Calculated properties

compound & space group & theory & reciprocal of the direction-averaged inverse hole effective mass [m0] & GH [GPa] & Hill-averaged Young's modulus [GPa] & ω_max(Γ) of the simulation cell [1/cm] & mixing enthalpy with respect to Cccm BaAl2S2Se2 and Cccm SrAl2S2Se2 [meV/atom] & ν_VRH \\
\hline
BaSrAl4S4Se4 & C222 & DFT-PBEsol & 0.795 & 20.61 & 51.78 & 472.7 & 2.429 & 0.256 \\